Crystal	Space group	Case	Functional	Remark	Result
Hf0.75Zr0.25Se3	P2_1/m, monoclinic	randomly mixed alloy	r2SCAN+rVV10	-	mean first-shell distance R for Hf–Se pairs 2.76 Å; mean first-shell distance R for Zr–Se pairs 2.78 Å
As2La4O3S6	Iba2, orthorhombic	(1 1 0) facet, terminated by S over As, S and La	r2SCAN meta-GGA	-	occupied surface-state energy relative to the VBM 0.15 eV; direction-averaged surface stress (tensile positive) 0.1 N/m
V2P5O16	P2/c	(011) surface, ending in O over O (out of PO), O, P (out of PO) and PO	r2SCAN meta-GGA	-	direction-averaged surface stress (tensile positive) 0.5 N/m
AlCdSSb	R3m, rhombohedral	H interstitial defect	HSE06 hybrid DFT	-	(+/−) CTL above the VBM 0.70 eV; (+/−) CTL below the CBM 0.34 eV
ZrSnF6	P2/c	(011) surface, ending in F over F and ZrF, from the bulk band edges	r2SCAN+rVV10	-	VBM depth below vacuum 7.5 eV
CaO5Si2	P-1, triclinic	Li incorporated on the Ca sublattice, Wyck. 2i, x/a = 0.11, y/b = 0.53, z/c = 0.21	r2SCAN with HSE06 band edges	further charges may be stable	FWHM at 300 K of the luminescence from electron capture by a centre of charge 0 0.81 eV
S3SeSr4	C2/m, monoclinic	N incorporated on the S sublattice, Wyck. 4i, x/a = 0.25, y/b = 0, z/c = 0.75	r2SCAN+rVV10 with HSE06 band edges	further charges may be stable	(2+/0) CTL above the VBM 0.58 eV; (2+/0) CTL below the CBM 2.69 eV; (0/−) CTL above the VBM 1.62 eV; (0/−) CTL below the CBM 1.65 eV
Sr(VO)2(AsO4)2	P212121	(011) surface, ending in O3As (out of O5As) over O, As (out of OAs2) and O, from the bulk band edges	r2SCAN+U	-	electron affinity (EA) 4.9 eV
S3Sb4Se3	Pmc2_1, orthorhombic	F incorporated on the S sublattice, 2b position, fractional coordinates 0.5, 0.45, 0.27, optimal growth conditions for forming the defect	r2SCAN+rVV10 with HSE06 band edges	-	E_f(q = +1, EF = E_VBM) -0.47 eV; E_f(q = -1, EF = E_VBM) 2.03 eV
monoclinic HfO2	-	W incorporated on the Hf sublattice next to a missing O atom	HSE06 hybrid DFT	-	pairing energy (Fermi level at the host's own trapped hole's level, > 0 is attractive) -0.73 eV; pairing energy (Fermi level in the middle of the gap, > 0 is attractive) -0.17 eV; pairing energy (neutral pair from neutral constituents, > 0 is attractive) 0.83 eV
Ti0.103Zr0.897S2	P-3m1, trigonal	randomly mixed alloy	r2SCAN+rVV10	-	energy of mixing 7.0 meV/atom; ΔH_mix/[x(1 − x)] 0.229 eV per shared site; density ρ 3.71 g/cm^3; excess volume relative to Vegard's law 0.1 %
Ca4O9Ta2	P2_1/c, monoclinic	Ta antisite on the Ca site, defect at 2d (0.5, 0, 0.5), synthesis conditions under which it forms most readily	r2SCAN with HSE06 band edges	further charges may be stable	E_f(q = +3, EF = E_VBM) -12.46 eV; E_f(q = +2, EF = E_VBM) -7.77 eV; E_f(q = +1, EF = E_VBM) -2.91 eV; E_f(q = 0, EF = E_VBM) 2.06 eV; E_f(q = -2, EF = E_VBM) 13.36 eV